Calculated properties

DFT-HSE06 run on VGaF3 [Pm-3m], (001) biaxial strain, ε_∥ = +2%, ε_⊥ = 0 finished: mean distance to the nearest neighbour = 2.267 Å, shortest distance from F to its first shell of neighbours = 2.073 Å, longest distance from F to its first shell of neighbours = 2.114 Å
MACE-MPA-0 (machine-learned potential) run on Ta3Ni [Pm-3n] finished: formation energy = -0.08 eV/atom
DFT-PBEsol run on ScVTa2O8 [P2], -1.5% isotropic strain within the (001) plane finished: net magnetic moment = 0.17 μB/atom
DFT-r2SCAN run on C [C2/m], uniaxially strained by +1% along [100], zero transverse strain finished: mean electron effective mass = 0.43 m_e; vs lab value: unstrained C (diamond, Fd-3m): electron mass 0.386 m_e (single crystal, conductivity, time-resolved cyclotron resonance)
DFT-PBEsol run on Zn4Sn2SeTe5 [P3m1] finished: formation energy = -0.24 eV/atom
BEEF-vdW run on Cr2Ga2Se5 [P-3m1] finished: net magnetic moment = 0.88 μB/atom
PET-OMat-S (machine-learned potential) run on Fe5Sn4Si [P4/mmm] finished: formation energy = 0.20 eV/atom
PBEsol+DMFT run on Ni3GeS4 [Amm2] finished: largest lasting moment of a d shell in the paramagnet = 0.310 μB, largest instantaneous moment of a d shell = 1.083 μB, mass enhancement of the quasiparticles = 1.826